First-principles data

At the r2SCAN+rVV10 level, recoil-free γ-ray resonance absorption by neptunium-237 in Rb₂PaNpTe₄ in P2/m shows an isomeric shift of Np referred to NpAl₂ of 25 mm/s.
At the r2SCAN level, BiMgAtO6 in P312 shows a bismuth 6s occupation number per atom of 1.8, a centre of gravity of the occupied Bi 6s states with respect to the top of the valence band of -8.27 eV, a bismuth 6p occupation number per atom of 1.1, a centre of gravity of the occupied Bi 6p states with respect to the top of the valence band of -4.19 eV, an astatine 6p occupation number per atom of 1.5 and a centre of gravity of the occupied At 6p states with respect to the top of the valence band of -6.09 eV.
According to HSE06, K3Ca2VF9 in P-3m1 has a theoretical smallest direct band-gap energy Eg,dir of 2.98 eV.
At the r2SCAN level, Gd₃Ni₆Ga₂ in Im3̄m shows a logarithmic derivative of the magnetic moment with respect to volume of 0.05 and a B of 108 GPa.
At the r2SCAN level, Y₂Pd₆B in Fm3̄m shows a closest Pd–B contact distance of 2.14 Å and a closest Y–Pd contact distance of 2.95 Å.
At the r2SCAN+rVV10 level, C₁₁H₂₀PPd in P1̄ shows a closest C–H contact distance of 1.08 Å, a closest C–P contact distance of 1.83 Å and a closest Pd–C contact distance of 2.17 Å.
According to r2SCAN+rVV10, SrAgCl₄ in Pmmn has a DOS(EF) of 0.12 per eV per atom.
At the r2SCAN level, Pt₃Au in R3̄m shows an unscreened Drude plasma frequency ħω_p of 6.90 eV, a smallest principal Drude plasma energy ħω_p of 5.70 eV, a localized surface plasmon resonance quality factor −ε1/ε2 at 633 nm of 0.88, a solar absorptivity of the opaque material of 23 %, a visible transmittance T_vis at a film thickness of 10 nm of 20 % and an energy width ΔE of the hyperbolic window of 0.00 eV.
According to r2SCAN+rVV10, Hg9O2F14 in P-3 has an energy above the convex hull of 19 meV atom⁻¹, a crystal binding energy relative to isolated atoms of 2.45 eV per atom, a D_calc of 9.22 g cm⁻³ and a heat of formation with spin-orbit effects included of -1.439 eV per atom.
At the HSE06 level, EuB₂S₄ in P2₁/c shows a theoretical electronic band gap of 2.93 eV.
According to r2SCAN + SOC, C₆H₁₀N₄ in P2₁/c has a valence-band spin splitting of 0.00 meV, a valence-band spin-splitting coefficient α of 0.00 eV Å, a spin-orbit-induced spin splitting in the conduction band of 0.00 meV and a k-linear conduction-band spin-splitting coefficient of 0.00 eV Å.
According to r2SCAN, CsPtAtO₆ in P312 has a cesium 5p occupation number per atom of 6.0, a centre of gravity of the occupied Cs 5p states with respect to the top of the valence band of -6.26 eV, a platinum 5d occupation number per atom of 7.4, a centre of gravity of the occupied Pt 5d states with respect to the top of the valence band of -3.93 eV, an astatine 6p occupation number per atom of 1.7 and a centre of gravity of the occupied At 6p states with respect to the top of the valence band of -5.84 eV.
At the r2SCAN+U level, Cs₂LiMo₃F₁₂ in R3̄m shows a cesium 5p occupation number per atom of 6.0, a centre of gravity of the occupied Cs 5p states with respect to the top of the valence band of -7.53 eV, a molybdenum 4d occupation number per atom of 3.9, a centre of gravity of the occupied Mo 4d states with respect to the top of the valence band of -2.79 eV, a fluorine 2p occupation number per atom of 5.7 and a centre of gravity of the occupied F 2p states with respect to the top of the valence band of -4.53 eV.
At the r2SCAN+U level, beta-NaTiP₂O₇ shows an electron effective mass me* at 8° from a of 20 mₑ, an electron effective mass me* along the b direction of 27 mₑ and an electron effective mass at 8° from the normal to the ab plane of 28 mₑ.
At the r2SCAN+U level, MnP2O7 in P-1 shows an average Bader volume of Mn of 6.5 Å³, an average Bader volume of P of 2.8 Å³ and an average Bader volume of O of 14.9 Å³.
At the r2SCAN level, Ba₂ReO₅ in Pnma shows a magnetic moment of 0.00 Bohr magnetons per atom.
According to r2SCAN, Hf₂MnSi₂ in C2/m has an average Bader volume of Hf of 14.9 Å³, an average Bader volume of Mn of 13.1 Å³ and an average Bader volume of Si of 18.9 Å³.
According to r2SCAN, La₃Pt₄In₂Ge₂ in P3̄m1 has an energy width ΔE of the hyperbolic window of 0.00 eV and a mean imaginary part of the interband dielectric function from 800 to 2500 nm of 41.
According to r2SCAN, AcPdSbH in P3m1 has an unscreened Drude plasma frequency ħω_p of 3.89 eV, a smallest principal Drude plasma energy ħω_p of 3.13 eV, a position of the lowest plasmon resonance of 1.91 eV, a spectral width of the transmission window above the plasmon of 0.00 eV, a solar absorptivity of the opaque material of 55 % and a visible transmittance T_vis at a film thickness of 10 nm of 63 %.
At the r2SCAN level, TaMn2Pt9 in P4/mmm shows a C11 of 338 GPa, a C12 of 196 GPa, a C13 of 194 GPa, a C33 of 331 GPa, a C44 of 119 GPa and a C66 of 123 GPa.
According to r2SCAN, Sr₂CaSi₆ in P6/mmm has an ε″ (interband, 3 eV) of 9.7 and an ε″ (interband, 5 eV) of 9.0.
At the r2SCAN level, Y3Ni2Ir7 in R-3m shows a perceptual lightness L* of 84, a CIELAB a* (+ red, − green) of 0.00, a colour coordinate b* of 3 and a C* value in CIELAB color space of 3.
According to r2SCAN, NbCoRu₂ in P4/mmm has an unscreened Drude plasma frequency ħω_p of 5.52 eV, a position of the lowest plasmon resonance of 10.21 eV, a solar absorptivity of the opaque material of 32 %, a visible transmittance T_vis at a film thickness of 10 nm of 10 % and a mean imaginary part of the interband dielectric function from 800 to 2500 nm of 57.
At the HSE06 level, Na2MgB4N4H20 in I41/a shows a theoretical smallest direct band-gap energy Eg,dir of 6.58 eV and a theoretical energy gap including spin-orbit interaction of 6.52 eV.
According to r2SCAN+rVV10, PdSe₂S₄Cl₂ in P1̄ has a VB1–VB2 splitting of 0.24 eV.
According to r2SCAN, recoil-free γ-ray resonance absorption by antimony-121 in tetragonal Mn₂Sb has an isomeric shift of Sb referred to InSb of 1.48 mm/s, a nuclear quadrupole coupling constant of antimony of 0.61 mm/s, a principal EFG component Vzz at the Sb site of -1.38 ×10²¹ V/m² and an asymmetry parameter η of the Sb EFG tensor of 0.00.
According to r2SCAN, CrAs₄ in C2/c has a K0 of 57 GPa.
According to r2SCAN, Rh₄SiB in C2/c has a bulk resistivity times mean free path along the axis where the product is largest of 14.3 ×10⁻¹⁶ Ω m².
At the r2SCAN level, CeThSn₆ in P4/mmm shows a cerium 5d occupation number per atom of 2.4, a centre of gravity of the occupied Ce 5d states with respect to the Fermi energy of -3.03 eV, a cerium 4f occupation number per atom of 1.3, a centre of gravity of the occupied Ce 4f states with respect to the Fermi energy of -0.42 eV, a thorium 6d occupation number per atom of 2.9 and a centre of gravity of the occupied Th 6d states with respect to the Fermi energy of -3.20 eV.
At the r2SCAN level, Y₄CO₂N in I4/mmm (remark: metallic, and in good metals electrons carry most of the heat) shows a κe (Wiedemann–Franz, 300 K) of 34 W/m·K, a bulk-to-shear modulus ratio of 1.35, a compressional wave velocity of 7.30 km/s, a transverse acoustic velocity of 4.46 km/s, an average sound speed v_avg of 4.92 km/s, a Debye temperature θD of 599 K and a κph,min of 1.5 W/m·K.
At the r2SCAN level, LaCoIn4 in Pmma shows an average Bader volume of La of 24.6 Å³, an average Bader volume of Co of 16.4 Å³ and an average Bader volume of In of 23.9 Å³.
At the r2SCAN level, Cs₃Pb₂MgF₉ in P3̄m1 shows a cesium 5p occupation number per atom of 5.9, a centre of gravity of the occupied Cs 5p states with respect to the top of the valence band of -6.49 eV, a lead 6s occupation number per atom of 1.9, a centre of gravity of the occupied Pb 6s states with respect to the top of the valence band of -4.81 eV, a lead 6p occupation number per atom of 0.7 and a centre of gravity of the occupied Pb 6p states with respect to the top of the valence band of -3.94 eV.